Simulation summary

r²SCAN run on Ru2Al3 (space group I4/mmm), silicon-for-ruthenium substitution (remark: not checked against measurements) finished: formation energy above that of the most favorable Si site, at the Ru-rich extreme where the formation energy of a native defect falls to zero = 4.50 eV, formation energy above that of the most favorable Si site, at the Al-rich extreme where the formation energy of a native defect falls to zero = 0.95 eV, ΔE_f relative to the most stable Si site (midpoint chemical potentials) = 2.72 eV
r²SCAN run on amorphous mixed oxide of indium, gallium and zinc in the atomic proportions 5:1:6, In atom (bonded to 5 O and 1 H; to 5 O without the defect; 2.13 Å from the defect) at an O vacancy holding two H (charge 0; as two H on metals; the missing O was bonded to 1 In, 1 Ga and 1 Zn; nearest metals Zn at 1.9 Å, Ga at 1.9 Å, In at 2.3 Å, Zn at 3.4 Å and Zn at 3.5 Å) (remark: not checked against measurements; a learned potential made the glass; with the core hole its sign may differ) finished: initial-state contribution to the In 1s binding energy shift from the average over In atoms in the defect-free film = -0.15 eV, initial-state indium 1s core-electron binding energy minus that of the same atom without the defect = -0.18 eV
r2SCAN + spin-orbit coupling run on padmaite (BiPdSe), after r2SCAN structural relaxation finished: average Fermi velocity = 4.11 ×10⁵ m/s
harmonic transition-state theory on r2SCAN+rVV10//rev-vdW-DF2 run on reaction Cu(hfac)2* → Cu(hfac)* + hfac* on Al-terminated θ-CuAl2(001) precovered with 1.1 hfac per nm², 1.83 nm² cell, hfac: hexafluoroacetylacetonate (remark: the same calculation in rev-vdW-DF2 missed its lab check on clean surfaces' barriers; the surface itself rearranges; the layer rearranges into a higher form than its reference, and a lower one may exist; only an estimate, as no saddle converged; may be too fast, as any rise to the separated fragments isn't counted) finished: log10 of the forward rate constant in s⁻¹ at 200 °C = 11.6, log10 of the forward rate constant in s⁻¹ at 300 °C = 11.8, log10 of the forward rate constant in s⁻¹ at 400 °C = 11.8
rev-vdW-DF2 run on the reaction CH3CNCH3* → CH3NCCH2* + H* on Si-terminated MnP-type RhSi(011) (axes b < a < c) (remark: this method missed its lab check) finished: activation energy from the adsorbed reactant = 1.22 eV
rev-vdW-DF2 run on solid Ru2(C5H4Me)2(CO)4, molecular crystal, space group P21/c, 2 formula units per primitive cell finished: calculated density = 2.068 g/cm3, unique-axis length = 11.897 Å
HSE06 run on interstitial O in amorphous In-Ga oxide (In:Ga = 3:1), at a site where it rests at charge 0 as a peroxide ion, with O bonded to Ga at 1.96 Å, In at 2.20 Å, and O bonded to Ga at 1.88 Å, In at 2.56 Å, Fermi level at the conduction band minimum, against ½O2 (remark: a learned potential made the glass; not checked against measurements, and a related check on crystals missed; one site in one model) finished: E^f (q = 0) = 0.90 eV, E^f (q = -2) = -0.43 eV
RPBE//r2SCAN+rVV10 run on otherwise H-covered Si(001)-2×1 with rebonded SB steps, reaction SiH3CH3(g) → SiH3* + CH3* (dissociative adsorption) at two neighbouring rebonded atoms at a step's foot (bare Si and bare Si), 4.73 nm² cell (remark: r2SCAN+rVV10 missed its lab check on barriers) finished: ΔE‡ (from the adsorbed state) = 0.93 eV, E_TS − E(separated reactants) = 1.11 eV, reverse activation energy = 3.10 eV, overall reaction barrier, maximum energy rise from any state to a subsequent state = 1.11 eV
RPBE//rev-vdW-DF2 run on Ti(NH)Br2* dissociation to Ti(NH)Br* + Br* on the TiN(100) surface exposing both N and Ti finished: activation energy from the adsorbed reactant = 1.01 eV
transition-state theory on rev-vdW-DF2//r2SCAN+rVV10 run on clean Cu(111) surface, bis(cyclopentadienyl)cobalt adsorbed, lateral cell area 0.88 nm², under 10 Pa of gas (remark: this method missed its lab check on desorption) finished: common logarithm of the fraction of sites occupied by the intact molecule at equilibrium at 250 °C, disregarding reactions = -3.6
r2SCAN+rVV10 run on shorted SrRuO3(001)/PbTiO3(001)/SrRuO3(001) MFM stack (tetragonal P4mm ferroelectric, SrO electrode termination), ferroelectric thickness 17 cation layers, TiO2 terminal planes, -3% strain along both in-plane axes, cubic perovskite SrRuO3 contacts strained to match the film, abrupt interfaces, one domain, first layer next to the electrode that P points away from (remark: not checked against measurements) finished: out-of-plane polar shift between the cation and anion sublattices at cation layer 7 = 0.39 Å, out-of-plane polar shift between the cation and anion sublattices at cation layer 8 = 0.48 Å, out-of-plane polar shift between the cation and anion sublattices at cation layer 9 = 0.39 Å, out-of-plane polar shift between the cation and anion sublattices at cation layer 10 = 0.48 Å, out-of-plane polar shift between the cation and anion sublattices at cation layer 11 = 0.39 Å, out-of-plane polar shift between the cation and anion sublattices at cation layer 12 = 0.48 Å
PBEsol on r2SCAN geometries run on cobalt disilicide (space group Fm-3m), tungsten-for-silicon substitution, Δμ_i ≤ 0 and vacancy E_f ≥ 0 as the only bounds on the rich limits, no limits from other compounds (remark: not checked against measurements) finished: defect formation energy of dissolved W, Co-rich chemical potentials, bulk W reference = 0.28 eV, defect formation energy of dissolved W, Si-rich chemical potentials, bulk W reference = 1.15 eV
HSE06 on r2SCAN+rVV10 geometries run on a free-standing (101) film of 6 cation layers cut from polar orthorhombic (Pca21) ZrO2, polar axis c, with 1 × (OH⁻ added on the positive face and H⁺ added on the negative face) per 37 Å² cell (remark: not checked against measurements) finished: surface formation energy (mean of both faces, relative to the crystal and free H2O at 0 K) = 1.2 J/m^2, relative energy ΔE taking the bulk m-phase (P21/c) and isolated H2O at 0 K as zero = 508.1 meV per cation, total energy of the corresponding bulk phase relative to the bulk m-phase (P21/c) = 62.7 meV per cation, energy of reaction of the pristine film with H2O, per charge pair formed on its faces (negative if exothermic) = -2.469 eV
HSE06 on r2SCAN geometries run on a-InGaO (In:Ga = 1:1), O atom (bonded to 2 In and 1 Ga at 1.90 to 2.06 Å), pristine, quenched model 2 (remark: such values missed their lab check; a learned potential made the glass) finished: C_Q(¹⁷O) = 6.06 MHz
r²SCAN run on tetragonal (P42/nmc) Hf0.5Zr0.5O2 with Y on 18.8% of the cation sites and compensating vacancies on 4.69% of the O sites, stress-free, one quasi-random Hf13Zr13Y6O61 cell (remark: the same calculation in r2SCAN+rVV10 missed its lab check; the polar phase is strongly distorted; a more distorted form of the stress-free polar phase is lower; the tetragonal cell is distorted, and is tetragonal only on average; nearer to cubic than to tetragonal) finished: relative energy (polar Pca2_1 phase = 0) = -69.0 meV per formula unit
ωB97M-V//ωB97X-D3(BJ) run on free-electron attachment to gas-phase Ir(NH2) producing the atomic iridium anion and neutral NH2 (remark: not checked against measurements) finished: thermodynamic energy threshold E_thr at 0 K = 1.71 eV
r2SCAN+rVV10 run on organosilicate glass (SiCOH) with one methyl group to each Si (modelled as Si22C22O33H66), one CH4 molecule, at one cell's lowest site, centred 2.64 Å from the nearest atom of the undisturbed glass, closest contact H to H 2.31 Å, at rest (remark: the glass is a bond-switching model) finished: ω_harm of the guest (7th highest mode, fixed host) = 1330 1/cm, ω_harm of the guest (8th highest mode, fixed host) = 1310 1/cm, ω_harm of the guest (9th highest mode, fixed host) = 1310 1/cm, ω_harm of the guest (10th highest mode, fixed host) = 260 1/cm, ω_harm of the guest (11th highest mode, fixed host) = 220 1/cm, ω_harm of the guest (12th highest mode, fixed host) = 160 1/cm
PBEsol on rescaled r2SCAN geometries run on silver (space group Fm-3m), free-standing [100] nanowire (d = 0.57 nm), 6 atoms per unit cell (remark: this method missed its lab check on elements' work functions; may not be converged in k-points) finished: workfunction ϕ = 4.14 eV
r²SCAN run on non-crystalline InGaZnO4 formed by cooling at 3 kelvin per picosecond, Ga atom (with a share of the trapped electrons; neighbours O at 1.84, 1.89 and 1.90 Å; nearest metal In at 2.60 Å; 2.03 Å from the defect) at an O vacancy holding one H (charge -1; as H on metal; the missing O was bonded to 1 Ga and 3 Zn; nearest metals Zn at 2.0 Å, Ga at 2.0 Å, In at 2.1 Å, Zn at 2.8 Å and Ga at 2.9 Å) (remark: such values missed their lab check; a learned potential made the glass; metals trap two of the electrons, and in HSE06 such forms are almost never as stable as charge +1) finished: ⁷¹Ga C_Q = -15.5 MHz, η_Q = 0.41
HSE06 on r2SCAN+rVV10 geometries run on Dy-substituted polar orthorhombic Hf0.5Zr0.5O2 with Dy on 6.25% of cation sites and 1.56% of the O sites vacant to compensate it, no applied stress, Hf15Zr15Dy2O63 quasirandom supercell (one configuration), homogeneous reversal via polar-spacer layer interchange (remark: 4f levels left out) finished: calculated VBM–CBM gap (at the transition state) = 5.2 eV
r²SCAN run on near-interface O vacancy with 2 N substituting for 2 adjacent O in model 2 of a-SiO2 on a-InGaZnO4, in the amorphous InGaZnO4, 6.6 Å away from interface 1 (remark: one site in one model; the glass itself may hold the carrier; the defect moves or rebonds away from this site; an unsure charge correction; the same calculation in HSE06 missed its lab check) finished: (+3/+2) charge transition level above the a-InGaZnO4 VBM = 1.11 eV
HSE06 run on wurtzite ZnO (space group P63mc), Y on Zn's site, in its lowest form at each charge (remark: not checked against measurements) finished: V_rel (q = +1, E_F = VBM) = 11.2 Å^3, relaxation volume in charge state +1 with the Fermi level at the conduction band minimum = 13.8 Å^3, linear strain dependence of the formation energy under in-plane biaxial tension on (001), defect charge +1, Fermi level pinned at the valence band edge = -166 meV/%, formation energy strain slope, uniaxial tension ∥ [100], q = +1, E_F − E_VBM = 0 = -47 meV/%
LAK + Landauer transport run on interstitial N at the asymmetric 70° grain boundary (10 -6 -4 1)/(8 -6 -2 -9) in hcp Ru, site ranked 67 of 130 from the most stable by a learned potential, 0.99 solute atoms per nm² (remark: the same calculation in r2SCAN missed its lab check on pure metals' clean boundaries) finished: increase in resistance-area product over the clean boundary = 0.061 fΩ m², resistance–area product (RA) = 0.826 fΩ m², mean probability of electron backscattering into the (10 -6 -4 1) grain for incidence from that grain = 53.8 %, mean probability of electron backscattering into the (8 -6 -2 -9) grain for incidence from that grain = 59.4 %, area-normalized Landauer conductance = 0.6853 ×10¹⁵ S/m²
r2SCAN+rVV10 run on Mg-substituted polar orthorhombic Hf0.5Zr0.5O2 with Mg on 3.12% of cation sites and 1.56% of the O sites vacant to compensate it, ε = -3% (biaxial), (111) film, Zr16Hf15MgO63 SQS supercell, uniform P reversal, spacer and polar layers trading places finished: anion switching displacement relative to the cations (mean) = 0.573 Å, effective charge of an anion over its travel = -1.97 e